{"formula": "Cu3Au-type Ni₃Pt", "case": "under biaxial strain of -2% in the (110) plane", "xc": "AM05", "net spin moment [μ_B/atom]": 0.5, "lab value": "unstrained Ni3Pt (Cu3Au type (L1_2), ordered, Pm-3m): saturation moment per atom 0.38 μB (annealed, ordered; extrapolated to 0 K)"}
{"formula": "CaMnBr5Cl", "sg": "P1", "xc": "LDA", "net spin moment [μ_B/atom]": 0.4}
{"formula": "HfO₇Si₂V", "sg": "C2, #5", "case": "under 1.5 GPa pressure", "xc": "LDA+U", "net spin moment [μ_B/atom]": 0.3}
{"formula": "Fe₂GeSiY", "sg": "I4mm, #107", "xc": "r²SCAN", "remark": "doubtful: it relaxed to a cell whose proportions differ from the given one's by over 8%", "net spin moment [μ_B/atom]": 1.0}
{"formula": "CoNi₇", "sg": "Fm-3m, #225", "xc": "PBEsol", "net spin moment [μ_B/atom]": 0.7}
{"formula": "VPt3", "sg": "Pm-3m", "xc": "PBEsol", "net spin moment [μ_B/atom]": 0.3, "lab value": "saturation moment per atom 0.0253 μB (Cu3Au type, atomically ordered)"}
{"formula": "FeLiO₆Zr₂", "sg": "R3, #146", "xc": "OFR2", "net spin moment [μ_B/atom]": 0.5}
{"formula": "Mn₃Nb₂Ti", "sg": "P4/mmm, #123", "case": "uniaxial strain ε = -1% along [100]", "xc": "PBEsol", "net spin moment [μ_B/atom]": 0.0}
{"formula": "Cu₂FeGaTe₄", "sg": "I-4, #82", "xc": "mBEEF", "net spin moment [μ_B/atom]": 0.4}
{"formula": "AuCo₂Sn₂", "sg": "P3m1, #156", "case": "under 3 GPa pressure", "xc": "r²SCAN", "net spin moment [μ_B/atom]": 0.4}
{"formula": "Mn₄Pd₃Pt", "sg": "I4/mmm, #139", "case": "uniaxial strain ε = -3.6% along [100]", "xc": "LDA", "net spin moment [μ_B/atom]": 0.0}
{"formula": "FeIr₆Ru", "sg": "Cmmm, #65", "xc": "mBEEF", "remark": "not the ground state", "net spin moment [μ_B/atom]": 0.4}